[BEEF-vdW] MnNi5Sb in P4/mmm, Re substituting for Mn, 1 in 4: electronic density of states near the Fermi level (within about 0.4 eV) = 0.780 states/eV per atom, spin polarization near E_F = 8.95 %, M_tot per cell = 14.8 μB, maximum site-projected spin moment = 3.400 μB
[GGA-PBEsol] rock-salt InP, W substituting for In, substitution level 1/16: electronic density of states near the Fermi level (within about 0.4 eV) = 0.402 states/eV per atom
[HSE] Sc12GaAl3 in P4/mmm, neutral Sc self-interstitial, simulation box of 32 atoms: electronic density of states near the Fermi level (within about 0.4 eV) = 0.932 states/eV per atom
[HSE] Rb3K3Cd6As4P2 in C2/m: density ρ = 4.223 g/cm³, average nearest-neighbor distance = 2.940 Å, a-axis lattice constant = 7.805 Å, b-axis length = 13.52 Å, cell parameter along the c axis = 10.51 Å, lattice parameter β (conventional cell) = 90.00 degrees
[r2SCAN+D3(BJ)] CaLaPd5As2 in P4/mmm, neutral As self-interstitial, simulation box of 36 atoms: electronic density of states near the Fermi level (within about 0.4 eV) = 0.354 states/eV per atom
[HSE] Cd2Zn4S5Se in Pm, Bi substituting for Cd (next to 4 S), 1 in 4: computed largest energy gap near the Fermi level = 0.938 eV, computed electronic gap between occupied and empty levels = 0.417 eV, M_tot per cell = 1 μB, maximum site-projected spin moment = 0.289 μB
[r²SCAN] BaAu2Ga2 in I4/mmm, Pd substituting for Au, substitution level 1/10: electronic density of states near the Fermi level (within about 0.4 eV) = 0.500 states/eV per atom
[SevenNet-l3i5 (machine-learned potential)] MgNi3PdAg4 in Imm2: ΔH_f = 0.1 eV atom⁻¹